Simulation summary

[WC] erbium titanium silicide (ErTiSi) in P4/nmm, +2.4% (110) biaxial strain (remark: doubtful): density of states within about 0.2 eV of the Fermi level = 6.208 states/eV per atom
[r²SCAN+rVV10] chromium aluminum nitride (Cr₂AlN) in P6₃/mmc: density of states within about 0.2 eV of the Fermi level = 0.456 states/eV per atom, spin polarisation near the Fermi level = 16.10 %, largest spin moment on one atom = 2.095 μB
[rev-vdW-DF2] zirconium niobium selenide (ZrNbSe₄) in P2/m, [001] axis strained uniaxially by -1.5%: density of states within about 0.2 eV of the Fermi level = 0.446 states/eV per atom, energy relative to the unstrained cell = 1.911 meV/atom, uniaxial stress, positive in tension = -1.657 GPa
[PBEsol] Sc₂Cr₂CSi₂ in C2/m, at a pressure of 12 GPa: density of states within about 0.2 eV of the Fermi level = 0.359 states/eV per atom
[r²SCAN+rVV10] Co2ZrSi2 in I4/mmm: density of states within about 0.2 eV of the Fermi level = 0.448 states/eV per atom
[optB88-vdW] rhodium lead sulfide (Rh₃Pb₂S₂) in R3̄m, +1.6% (0001) biaxial strain: density of states within about 0.2 eV of the Fermi level = 0.579 states/eV per atom, energy relative to the unstrained cell = 5.662 meV/atom, mean in-plane stress, positive in tension = 2.348 GPa
[LDA] NiAs-type NbS, [11̄00] axis strained uniaxially by +1.5%: density of states within about 0.2 eV of the Fermi level = 0.681 states/eV per atom, mean Fermi velocity = 5.072 10⁵ m/s
[PBEsol] Au₄In intermetallic in Imma: density of states within about 0.2 eV of the Fermi level = 0.302 states/eV per atom
[LDA] palladium platinum silicide (PdPtSi₂) in P4mm, under uniaxial strain of +1% in the [100] direction, other dimensions fixed: density of states within about 0.2 eV of the Fermi level = 0.209 states/eV per atom, mean Fermi velocity = 7.123 10⁵ m/s
[LAK] cobalt palladium nickel silicide (CoPd₂NiSi₄) in Pm: density of states within about 0.2 eV of the Fermi level = 0.249 states/eV per atom
[PBEsol] Fe2Pt3Ni2 in Cm, -3% biaxial strain in the (010) plane: density of states within about 0.2 eV of the Fermi level = 1.024 states/eV per atom, spin polarisation near the Fermi level = -42.54 %, largest spin moment on one atom = 2.858 μB, energy relative to the unstrained cell = 31.40 meV/atom, mean in-plane stress, positive in tension = -12.32 GPa
[PBEsol] CoNiRu in P3m1: density of states within about 0.2 eV of the Fermi level = 1.447 states/eV per atom, mean Fermi velocity = 2.966 10⁵ m/s, spin polarisation near the Fermi level = -18.39 %, largest spin moment on one atom = 1.370 μB
[MS-PBEl] ZrNi2As2 in I4/mmm: density of states within about 0.2 eV of the Fermi level = 0.487 states/eV per atom
[BLYP] AuRh₇ intermetallic in Fm3̄m: density of states within about 0.2 eV of the Fermi level = 1.935 states/eV per atom
[r²SCAN+rVV10] RhNi₄ intermetallic in I4/mmm: density of states within about 0.2 eV of the Fermi level = 1.114 states/eV per atom, spin polarisation near the Fermi level = -69.48 %, largest spin moment on one atom = 0.870 μB, orbital moment of the most magnetic element = 0.058 μB
[HSE06] LuAuSi in P-6m2, +2.25% uniaxial strain along [0001]: density of states within about 0.2 eV of the Fermi level = 0.218 states/eV per atom
[optB88-vdW] Ta2Mo5 in C2/m: density of states within about 0.2 eV of the Fermi level = 0.502 states/eV per atom
[rev-vdW-DF2] yttrium iridium germanide (YIrGe₂) in Cmcm: density of states within about 0.2 eV of the Fermi level = 0.433 states/eV per atom
[BLYP] Ti₅Ru₄Al intermetallic in P4/mmm: density of states within about 0.2 eV of the Fermi level = 0.532 states/eV per atom
[LDA] Pd₂AgSn intermetallic in P4/mmm, using the Pd₂CuSn cell parameters: density of states within about 0.2 eV of the Fermi level = 0.421 states/eV per atom, mean Fermi velocity = 6.512 10⁵ m/s
[rSCAN] W₃Mo₂Ru₃ intermetallic in Pm, at a pressure of 20 GPa: density of states within about 0.2 eV of the Fermi level = 0.916 states/eV per atom
[HSE06] rhombohedral Bi in R-3m, -0.75% uniaxial strain along [11-20] (remark: doubtful: the k-mesh, or the interpolation on it, may be too coarse): density of states within about 0.2 eV of the Fermi level = 0.047 states/eV per atom
[PBEsol] PdCu₈ intermetallic in I4/mmm, [001] axis strained uniaxially by -1.2% (remark: doubtful: the k-mesh, or the interpolation on it, may be too coarse): density of states within about 0.2 eV of the Fermi level = 0.304 states/eV per atom
[vdW-DF3-opt2] ZrPd8 in I4/mmm, at 4 GPa: density of states within about 0.2 eV of the Fermi level = 0.933 states/eV per atom
[r²SCAN] Pd₂Co₃Ni₂ intermetallic in R3m, -3% (112̄0) biaxial strain: density of states within about 0.2 eV of the Fermi level = 1.019 states/eV per atom, spin polarisation near the Fermi level = -73.94 %, largest spin moment on one atom = 2.035 μB
[r²SCAN] neodymium manganese oxide (Nd₂MnO₄) in I4/mmm: density of states within about 0.2 eV of the Fermi level = 1.247 states/eV per atom, spin polarisation near the Fermi level = 99.66 %, largest spin moment on one atom = 4.257 μB
[optB88-vdW] alpha-MoB₂ in P6/mmm, +1.5% (112̄0) biaxial strain: density of states within about 0.2 eV of the Fermi level = 0.548 states/eV per atom, mean Fermi velocity = 5.915 10⁵ m/s, energy relative to the unstrained cell = 7.452 meV/atom, mean in-plane stress, positive in tension = 8.673 GPa
[PBEsol] Ba2PtO2F2 in I4/mmm, -1.2% biaxial strain in the (110) plane: density of states within about 0.2 eV of the Fermi level = 0.421 states/eV per atom, energy relative to the unstrained cell = 2.539 meV/atom, mean in-plane stress, positive in tension = -1.772 GPa
[optB86b-vdW] SnHfMoS6 in P3m1, at 6 GPa: density of states within about 0.2 eV of the Fermi level = 0.206 states/eV per atom
[r²SCAN] Pd₈AgAu intermetallic in P2/m: density of states within about 0.2 eV of the Fermi level = 1.645 states/eV per atom, shear modulus (Hill average) = 41.60 GPa, Young's modulus (Hill average) = 115.5 GPa, Poisson's ratio (Hill average) = 0.388, longitudinal speed of sound in a polycrystal = 4.272 km/s, transverse speed of sound in a polycrystal = 1.826 km/s
[SCAN] Hf₄RuRh intermetallic in P4/mmm: density of states within about 0.2 eV of the Fermi level = 0.707 states/eV per atom
[PBEsol] cerium nickel phosphide (CeNi₂P₂) in I4/mmm, +1.6% (100) biaxial strain (remark: doubtful: the average over energy may be far from the value at the Fermi level itself, and can even change the other way): density of states within about 0.2 eV of the Fermi level = 1.114 states/eV per atom